[HSE06 hybrid DFT] AgCuF3 [Pnma, no. 62], (100) slab, 8.3 Å film (remark: doubtful): ionization energy = 7.49 eV
[r2SCAN meta-GGA] chalcopyrite zinc tin nitride, (110) slab, 5.0 Å film: ionization energy = 5.44 eV
[rVV10] Hf4ZrSe10 [C2/m], sheet, 2 layers: ionization energy = 5.68 eV
[HSE06 hybrid DFT] HfNH [F-43m, no. 216], (110) slab, 5.2 Å film: ionization energy = 5.18 eV
[HSE06 hybrid DFT] BaO6Cl2 [Fdd2, no. 43], (010) slab, 10.0 Å film: ionization energy = 8.15 eV
[mBEEF] CsHSe [P2_1/m, no. 11], (010) slab, 11.1 Å film: ionization energy = 4.69 eV
[HSE06+D3(BJ)] HfSSe [P2_1/m, no. 11], free-standing 2D crystal, 2 layers: ionization energy = 6.35 eV
[DFT-LDA] YAgS2 [P2/m, no. 10], (100) slab, 13.0 Å film: ionization energy = 5.31 eV
[HSE06 hybrid DFT] scheelite-type calcium molybdenum oxide, (001) slab, 5.7 Å film: ionization energy = 8.45 eV
[DFT (PBEsol)] BaPbHgO2Br2 [Cm], (010) surface, 8.2 Å film: ionization energy = 5.41 eV
[DFT-LDA] InAl2P2As [Cm], (010) surface, 10.0 Å film: ionization energy = 5.64 eV
[WC] Ga2NAs [R3m, no. 160], (11-20) slab, 3.6 Å film: ionization energy = 5.38 eV
[r2SCAN meta-GGA] K2OsO2Cl4 [I4/mmm], (101) surface, 21.7 Å film: ionization energy = 6.33 eV
[TASK] Sr2OTe [Cmcm], (110) surface, 12.2 Å film: ionization energy = 4.37 eV
[r2SCAN+D3(BJ)] ZrTiSnS6 [R3, no. 146], free-standing 2D crystal, 1 layer (remark: doubtful): ionization energy = 6.75 eV
[HSE06 hybrid DFT] InGaAsSb [P222_1, no. 17], (110) slab, 8.6 Å film: ionization energy = 5.08 eV
[r2SCAN meta-GGA] CsThS2F [P2_1/m, no. 11], (010) slab, 4.2 Å film: ionization energy = 4.95 eV
[DFT-LDA] Ca2GeS4 [Fddd], (010) surface, 12.1 Å film: ionization energy = 6.25 eV
[DFT-LDA] Hf2Sn3S9Se [Cm, no. 8], free-standing 2D crystal, 1 layer: ionization energy = 6.39 eV
[optB88-vdW] NaLiZnSe2 [C2/m], (001) surface, 7.9 Å film: ionization energy = 4.65 eV
[DFT-LDA] ZnSb2 [P4_32_12, no. 96], (100) slab, 8.9 Å film: ionization energy = 5.04 eV
[HSE06 hybrid DFT] half-Heusler TiIrAs, (110) slab, 8.3 Å film: ionization energy = 4.47 eV
[WC] Zn2OS [I-42d], (110) surface, 7.0 Å film: ionization energy = 5.91 eV
[DFT (PBEsol)] CsAlTe2 [C2/c, no. 15], (001) slab, 11.9 Å film: ionization energy = 4.93 eV
[PBEsol+D3(BJ)] Sn3Te2S4, free-standing 2D crystal: ionization energy = 5.84 eV
[r2SCAN+rVV10] Sr2ZrO4 [Pbam, no. 55], (010) slab, 15.3 Å film: ionization energy = 4.51 eV
[r2SCAN meta-GGA] In2AlBSb4 [Cm], (010) surface, 10.7 Å film: ionization energy = 4.76 eV
[HSE06+D3] bismuth selenide iodide [P2_1/m, no. 11], free-standing 2D crystal, 1 layer: ionization energy = 6.56 eV; vs experimental value: BiSeI (Pnma): ionisation energy = 6.3 eV (approximate; BiOI contamination observed on sample surface)
[DFT (PBEsol)] indium gallium zinc oxide [R3m, no. 160], (11-20) slab, 8.3 Å film: ionization energy = 6.11 eV
[optB88-vdW] SrCdAsI [R-3m, no. 166], free-standing 2D crystal, 2 layers: ionization energy = 5.70 eV
[r2SCAN+rVV10] IrAsTe [P2_13, no. 198], (001) slab, 12.3 Å film: ionization energy = 5.08 eV
[r2SCAN meta-GGA] rubidium(I) oxide, (10-10)-oriented slab, about 14 Å thick: ionization energy = 1.54 eV